First-principles data

Q: What does r2SCAN+D3(BJ) give for ordered In0.75Ga0.25Se in R3m, #160?
A: The energy of formation is -0.6 eV per atom.

Task: estimate the DFT-PBEsol result for the Pt-Ag-Au-In compound PtAg3Au3In5 in P3m1, #156.
Answer: energy of formation 0.0 eV per atom

Q: What does DFT-PBEsol give for Cr8Co in I4/mmm?
A: The energy of formation is 0.1 eV per atom.

Task: estimate the r2SCAN+D3(BJ)-ATM result for CaMgV2O7 in C2.
Answer: energy of formation -2.9 eV per atom

Q: What does LAK give for lanthanum iron silicide (LaFe2Si) in P63/mmc, #194 (remark: doubtful: it includes the strain energy of another functional's geometry)?
A: The energy of formation is -0.1 eV per atom.

Q: What does r2SCAN+D3(BJ) give for ordered AlP0.5As0.5 in P4/mmm, #123?
A: The energy of formation is -0.3 eV per atom.

Task: estimate the MACE-MPA-0 (machine-learned potential) result for ordered Mg0.25Zn0.75Pt in I4/mmm, #139.
Answer: energy of formation -0.7 eV per atom

Q: What does DFT-PBEsol give for potassium actinium osmium selenide (KAc2OsSe6) in Fm-3m, #225?
A: The energy of formation is -0.7 eV per atom.

Task: estimate the RPA@r2SCAN result for strontium nickel hydride (SrNiH6) in R-3m, #166.
Answer: energy of formation -0.2 eV per atom

Task: estimate the DFT-r2SCAN result for GaIn2B2P4N in Imm2.
Answer: energy of formation -0.1 eV per atom

Task: estimate the BEEF-vdW result for the V-Ru compound V5Ru in P4/mmm, #123 (remark: doubtful: it includes the strain energy of another functional's geometry).
Answer: energy of formation -0.2 eV per atom

Q: What does DFT-PBEsol give for Ga2AsBi in I-42d, #122?
A: The energy of formation is -0.1 eV per atom.

Q: What does rev-vdW-DF2 give for the W-Ru compound WRu8 in I4/mmm, #139 (remark: doubtful: it includes the strain energy of another functional's geometry)?
A: The energy of formation is 0.1 eV per atom.

Task: estimate the PET-OMat-S (machine-learned potential) result for cobalt titanium silicide (CoTi2Si2) in C2/m, #12.
Answer: energy of formation -0.8 eV per atom

Task: estimate the SevenNet-0 (machine-learned potential) result for the Ti-Mo-Ni-Pt compound TiMo5NiPt in Pmm2, #25.
Answer: energy of formation -0.3 eV per atom

Q: What does MACE-MPA-0 (machine-learned potential) give for the Ru-Co-Al compound Ru6CoAl in Pm-3, #200?
A: The energy of formation is 0.2 eV per atom.

Q: What does r2SCAN+rVV10 give for Fr3KBrCl3 in Amm2, #38?
A: The energy of formation is -2.2 eV per atom.

Task: estimate the DFT-HSE06 result for cobalt nickel silicide (CoNi3Si2) in P-6m2, #187 (remark: doubtful: it includes the strain energy of another functional's geometry).
Answer: energy of formation -0.4 eV per atom

Q: What does DFT-r2SCAN give for the Nb-Co-Ni-Ga compound Nb4Co3Ni3Ga2 in Pm, #6?
A: The energy of formation is -0.2 eV per atom.

Task: estimate the PET-OMAD-S (machine-learned potential) result for Si5Ge6C in P3m1, #156.
Answer: energy of formation 0.2 eV per atom

Q: What does PET-OMat-S (machine-learned potential) give for Fe2ZrSi2 in I4/mmm?
A: The energy of formation is -0.7 eV per atom.

Q: What does LAK give for the Be-Zr-Ir-Al compound BeZrIrAl in P-43m, #215?
A: The energy of formation is -0.6 eV per atom.

Q: What does DFT-r2SCAN give for ordered InAs0.25Sb0.75 in I-42m, #121?
A: The energy of formation is -0.3 eV per atom.

Task: estimate the DFT-r2SCAN result for ordered In1.5Ga0.5Ge2O7 in R-3m, #166.
Answer: energy of formation -1.9 eV per atom